When CoTa₂O₇ (space group C2/m) is calculated with HSE06+D3 (remark: the magnetic order is undecided), the maximum local magnetic moment is 0.85 Bohr magnetons, the saturation magnetization is 0.00 T and the FM stabilisation energy against the most favourable competing order is 0.0 meV per magnetic atom.

We ran r2SCAN on Ti₂Zn₃Si (space group P4/mmm) (remark: the magnetic order is undecided) and found that its maximum local magnetic moment is 0.50 Bohr magnetons, its saturation magnetization is 0.06 T, its magnitude of the spin polarization at the Fermi level is 12 % and its FM stabilisation energy against the most favourable competing order is -1 meV per magnetic atom.

When UReO6 (space group P21/c) is calculated with r²SCAN+rVV10, the maximum local magnetic moment is 0.73 Bohr magnetons, the saturation magnetization is 0.00 T and the FM stabilisation energy against the most favourable competing order is -2 meV per magnetic atom.

When Mn2(NH3)(NH2)N (space group P-1) is calculated with r²SCAN+rVV10, the maximum local magnetic moment is 3.67 Bohr magnetons, the saturation magnetization is 0.00 T and the FM stabilisation energy against the most favourable competing order is -503 meV per magnetic atom.

When Cu₂CdMnIn₂O₆ (space group Pm) is calculated with r²SCAN+U, the maximum local magnetic moment is 3.97 Bohr magnetons, the saturation magnetization is 0.00 T and the FM stabilisation energy against the most favourable competing order is -48 meV per magnetic atom.

When CoTi₂WN₅ (space group C2/m) is calculated with r2SCAN (remark: the magnetic order is undecided), the maximum local magnetic moment is 1.26 Bohr magnetons, the saturation magnetization is 0.00 T, the magnitude of the spin polarization at the Fermi level is 0.00 % and the FM stabilisation energy against the most favourable competing order is -2 meV per magnetic atom.

We ran r2SCAN on Sr₄TaP (space group P3̄m1) and found that its maximum local magnetic moment is 0.07 Bohr magnetons, its saturation magnetization is 0.01 T and its magnitude of the spin polarization at the Fermi level is 7 %.

We ran r2SCAN on Fe₂PdAg (space group P4/mmm) (remark: the magnetic order is undecided) and found that its maximum local magnetic moment is 3.25 Bohr magnetons, its saturation magnetization is 0.62 T, its magnitude of the spin polarization at the Fermi level is 13 % and its FM stabilisation energy against the most favourable competing order is -1 meV per magnetic atom.

When CoCuGa₂ (space group Fm3̄m) is calculated with r2SCAN, the maximum local magnetic moment is 0.88 Bohr magnetons, the saturation magnetization is 0.00 T, the magnitude of the spin polarization at the Fermi level is 0.00 % and the FM stabilisation energy against the most favourable competing order is -33 meV per magnetic atom.

When NaY3Fe4Sn12 (space group Pm-3n) is calculated with r2SCAN, the maximum local magnetic moment is 2.32 Bohr magnetons, the saturation magnetization is 0.00 T, the magnitude of the spin polarization at the Fermi level is 0.00 % and the FM stabilisation energy against the most favourable competing order is -88 meV per magnetic atom.

When YNiO₂ (space group C2/m) is calculated with r²SCAN+U, the maximum local magnetic moment is 0.94 Bohr magnetons, the saturation magnetization is 0.00 T and the FM stabilisation energy against the most favourable competing order is -4 meV per magnetic atom.

When ScTaFe₄Al₂ (space group P4/mmm) is calculated with r2SCAN, the maximum local magnetic moment is 2.26 Bohr magnetons, the saturation magnetization is 0.00 T, the magnitude of the spin polarization at the Fermi level is 0.00 % and the FM stabilisation energy against the most favourable competing order is -10 meV per magnetic atom.

We ran r2SCAN on Fe₃Co₃N₂ (space group P321) and found that its maximum local magnetic moment is 2.66 Bohr magnetons, its saturation magnetization is 0.00 T, its magnitude of the spin polarization at the Fermi level is 0.00 % and its FM stabilisation energy against the most favourable competing order is -39 meV per magnetic atom.

We ran r2SCAN on MoPO₄ (space group Pnma) and found that its maximum local magnetic moment is 1.28 Bohr magnetons, its saturation magnetization is 0.00 T and its FM stabilisation energy against the most favourable competing order is -189 meV per magnetic atom.

We ran r2SCAN on MgMnO₂ (space group R3̄m) and found that its maximum local magnetic moment is 4.17 Bohr magnetons, its saturation magnetization is 0.00 T and its FM stabilisation energy against the most favourable competing order is -65 meV per magnetic atom.

We ran r²SCANh on Ca₅P₃ (space group C2/m) (remark: the magnetic order is undecided) and found that its maximum local magnetic moment is 0.06 Bohr magnetons and its saturation magnetization is 0.06 T.

When Ca₇B₂ (space group R3̄) is calculated with r2SCAN (remark: the magnetic order is undecided), the maximum local magnetic moment is 0.03 Bohr magnetons, the saturation magnetization is 0.04 T and the magnitude of the spin polarization at the Fermi level is 7 %.

We ran r2SCAN on CaFeCuAs2 (space group I-4m2) and found that its maximum local magnetic moment is 2.95 Bohr magnetons, its saturation magnetization is 0.00 T, its magnitude of the spin polarization at the Fermi level is 0.00 % and its FM stabilisation energy against the most favourable competing order is -272.8 meV per magnetic atom.

When Hf₃FeCo₂N (space group F4̄3m) is calculated with r2SCAN, the maximum local magnetic moment is 2.64 Bohr magnetons, the saturation magnetization is 0.57 T, the magnitude of the spin polarization at the Fermi level is 6 % and the FM stabilisation energy against the most favourable competing order is 58 meV per magnetic atom.

When Ti₃Fe₃GaGe₂ (space group P6̄2m) is calculated with r2SCAN, the maximum local magnetic moment is 2.34 Bohr magnetons, the saturation magnetization is 0.00 T, the magnitude of the spin polarization at the Fermi level is 0.00 % and the FM stabilisation energy against the most favourable competing order is -86 meV per magnetic atom.

We ran r2SCAN on Cu₂WO₆ (space group P6₃/mcm) (remark: the magnetic order is undecided) and found that its maximum local magnetic moment is 0.93 Bohr magnetons and its saturation magnetization is 0.00 T.

When Cr2VO5 (space group C2/c) is calculated with r²SCAN+U, the maximum local magnetic moment is 2.34 Bohr magnetons, the saturation magnetization is 0.00 T and the FM stabilisation energy against the most favourable competing order is -8 meV per magnetic atom.

We ran r2SCAN on Ca2Fe2TaN5 (space group P21/c) and found that its maximum local magnetic moment is 2.61 Bohr magnetons and its saturation magnetization is 0.00 T.

We ran r²SCAN+rVV10 on LiHg2FeTe4 (space group I-42m) and found that its maximum local magnetic moment is 3.54 Bohr magnetons, its saturation magnetization is 0.00 T and its FM stabilisation energy against the most favourable competing order is -102.5 meV per magnetic atom.